With PBEsol ΔSCF on r2SCAN+rVV10 geometries, we obtain for a C atom (in C5H9N2, which has no bond to the surface; bonded to H and 2 N) of reacted 1,3-dimethylimidazol-2-ylidene (turned into C5H9N2 (with H from the slab, with no bond to the surface)) on (101)-oriented α-cristobalite SiO₂ with a single-silanol surface concentration of 4.9 × 10¹⁴ cm⁻² (θ = 0.61 nm⁻²) (remark: not checked against measurements; other products may be lower) a core-level C 1s binding-energy shift (relative to C bonded to 2 N in gaseous IMe) of 2.73 eV.